Computed values

| Formula | Space group | Case | Method | Remark | Result |
|---|---|---|---|---|---|
| atomic H adsorbed on Ru(0001) precovered with 1.3 cymene per nm² | - | 1.59 nm² cell, cymene: p-cymene | rev-vdW-DF2 | this method missed its lab check on clean surfaces | formation energy with H₂(g) as the reference state -0.63 eV |
| Ir(C₂H₄)₂/Ir(111) | - | - | r2SCAN+rVV10//rev-vdW-DF2 | the same calculation in rev-vdW-DF2 missed its lab check | formation energy w.r.t. Ir(s) + CH₄(g) + H₂(g) 3.43 eV |
| AlF₂/Rh(111) | - | - | RPBE//rev-vdW-DF2 | the same calculation in rev-vdW-DF2 missed its lab check | formation energy w.r.t. Al(s) + HF(g) + H₂(g) -3.43 eV |
| N on O's site in amorphous In-Ga-Zn oxide (In:Ga:Zn = 1:3:2) | - | at an O site originally bonded to Ga at 1.82 Å, Zn at 1.99 Å, Zn at 2.00 Å, Zn at 2.02 Å, Fermi level at the conduction band minimum, against ½N2 and ½O2 | r²SCAN | a learned potential made the glass; not checked against measurements, and a related check on crystals missed; one site in one model | E^f (q = +1) 5.85 eV; E^f (q = -1) 3.84 eV |
| BI/Mo(110) | - | - | optB88-vdW//rev-vdW-DF2 | the same calculation in rev-vdW-DF2 missed its lab check; some starts fell apart, so it may be short-lived | formation energy referenced to gas-phase BH₃, HI and H₂ -2.53 eV |
| nitrogen substituting for oxygen in amorphous InGaZnO₄ with a low density of 5.53 g/cm³ | - | at an O site originally bonded to Ga at 1.86 Å, Zn at 1.96 Å, In at 2.11 Å, Fermi level at the conduction band minimum, against ½N2 and ½O2 | r²SCAN | a learned potential made the glass; not checked against measurements, and a related check on crystals missed; one site in one model | E^f (q = +1) 5.22 eV; E^f (q = -1) 3.81 eV |
| SiOH adsorbed on the (110) facet of tetragonal-phase MoSi₂ terminated by molybdenum and silicon | - | - | rev-vdW-DF2 | this method missed its lab check | formation energy referenced to gas-phase H₂O, SiH₄ and H₂ -1.37 eV |
| H at an interstitial site in amorphous In-Ga-Zn oxide (In:Ga:Zn = 5:1:6 at. ratio) | - | mean over 3 sites with 1 In + 2 Zn around the site, Fermi level at the conduction band minimum, against ½H2 | HSE | a learned potential made the glass; not checked against measurements | formation energy in charge state -1 (hydride configurations only for charge -1) 0.71 eV |
| adsorbed MoONCl₂ on β-phase Mo₂N(001) with a mixed Mo–N termination | - | - | optB88-vdW//rev-vdW-DF2 | the same calculation in rev-vdW-DF2 missed its lab check | formation energy relative to Mo(s), HCl(g), NH₃(g), H₂O(g) and H₂(g) -4.98 eV |
| cubic aluminum | Fm-3m, cubic | Al divacancy | r²SCAN | this method missed its lab check on diffusion in compounds, but not in pure metals | energy of formation 1.45 eV |
| Cu(vtms) adsorbed on Cu(111) | - | vtms: vinyltrimethylsilane, SiC5H12 | r2SCAN+rVV10//rev-vdW-DF2 | the same calculation in rev-vdW-DF2 missed its lab check | energy of formation from Cu(s), CH₄(g), SiH₄(g) and H₂(g) 2.81 eV |
| interstitial O₂ in amorphous In-Zn-O (In:Zn = 1:1) | - | mean over sites beside voids, Fermi level at the conduction band minimum, against O2 gas | HSE06 (relaxed in HSE06) | a learned potential made the glass; not checked against measurements, and a related check on crystals missed; without dispersion | E^f (q = 0) 1.58 eV; E^f (q = -1) 0.92 eV; E^f (q = -2) 0.59 eV |
| CH₂ adsorbed on (10-11)-oriented ε-TaN terminated by nitrogen atoms | - | - | rev-vdW-DF2 | this method missed its lab check | formation energy relative to CH₄(g) and H₂(g) 0.02 eV |
| interstitial F in amorphous In-Ga-Zn oxide (In:Ga:Zn = 1:1:2) | - | at a site where it rests at charge -1 as a fluoride ion, with F bonded to Ga at 1.90 Å, In at 2.22 Å, Fermi level at the conduction band minimum, against ½F2 | HSE | a learned potential made the glass; not checked against measurements; one site in one model; includes a lasting rearrangement of the glass | E^f (q = -1) -2.99 eV |
| SiH₃SiH₂SiH₂ on Si-terminated MnP-type RhSi(011), axes b < a < c | - | - | RPBE//rev-vdW-DF2 | the same calculation in rev-vdW-DF2 missed its lab check | formation energy relative to SiH₄(g) and H₂(g) -0.47 eV |
| Ti(N(CH3)2)2Cl adsorbed on Al-terminated Al3Ti(110) | - | - | RPBE//rev-vdW-DF2 | the same calculation in rev-vdW-DF2 missed its lab check | formation energy relative to Ti(s), CH₄(g), NH₃(g), HCl(g) and H₂(g) 1.86 eV |
| peroxide defect formed by hole self-trapping (charge state +2) in amorphous In-Ga-Zn-O (In:Ga:Zn = 10:1:1) | - | on atoms within a few Å of an O site at the top of the valence band, originally bonded to Zn at 1.87 Å, In at 2.05 Å, In at 2.32 Å, Fermi level at the conduction band minimum, against the perfect film | DD-PBE0 | a learned potential made the glass; not checked against measurements, and a related check on crystals missed; one site in one model | E^f (q = +2) 2.81 eV |